Calculations on carbon on the oxygen site adjacent to scandium on the hafnium site in monoclinic hafnium(IV) oxide [P21/c, monoclinic] (charge +2, spin 1/2, on the O site with 3 Hf at a mean 2.08 Å, about C1 symmetry, nucleus: O with 1 C at 1.42 Å and 3 Hf at 2.20 to 2.56 Å, 1.42 Å from the atom with the most spin) with HSE06 yield a principal ¹⁷O hyperfine value (smallest in size) of 3.27 MHz, a principal ¹⁷O hyperfine value (middle in size) of 6.22 MHz, a principal ¹⁷O hyperfine value (largest in size) of -36.4 MHz and a core-polarization part of the isotropic ¹⁷O hyperfine coupling of 9.79 MHz.
With HSE06, we obtain for Ga on Al's site next to a vacancy of Al in α-Al2O3 [R-3c] (charge 0, spin 3/2, about C1 symmetry, nucleus: O with 4 Al at 1.86 to 2.07 Å, 5.56 Å from the atom with the most spin) (remark: a state with opposed spins is lower; the ground state is unsure) a principal ¹⁷O hyperfine value (smallest in size) of -3.26 MHz, a principal ¹⁷O hyperfine value (middle in size) of -3.34 MHz, a principal ¹⁷O hyperfine value (largest in size) of -29.2 MHz and a core-polarization part of the isotropic ¹⁷O hyperfine coupling of 7.05 MHz.
With HSE06, we obtain for cobalt on the hafnium site in ordered Hf0.5Zr0.5O2 [Pc, monoclinic] (polar orthorhombic phase, Hf and Zr in alternate (001) planes, charge -3, spin 1, about C1 symmetry, nucleus: O with 1 Hf at 1.98 Å, 1 Zr at 2.04 Å and 1 Co at 2.09 Å, 2.09 Å from the atom with the most spin) a principal ¹⁷O hyperfine value (smallest in size) of -10.8 MHz, a principal ¹⁷O hyperfine value (middle in size) of -11.2 MHz, a principal ¹⁷O hyperfine value (largest in size) of -16.8 MHz and a core-polarization part of the isotropic ¹⁷O hyperfine coupling of 0.66 MHz.
Calculations on silver on the gallium site in β-gallium sesquioxide (charge -1, spin 1/2, on the Ga site with 6 O at a mean 2.00 Å, about C1 symmetry, nucleus: O with 2 Ga at 1.80 Å and 1 Ag at 2.08 Å, 2.08 Å from the atom with the most spin) with HSE06 yield a principal ¹⁷O hyperfine value (smallest in size) of -63.9 MHz, a principal ¹⁷O hyperfine value (middle in size) of -64.1 MHz, a principal ¹⁷O hyperfine value (largest in size) of -111 MHz and a core-polarization part of the isotropic ¹⁷O hyperfine coupling of 12.0 MHz.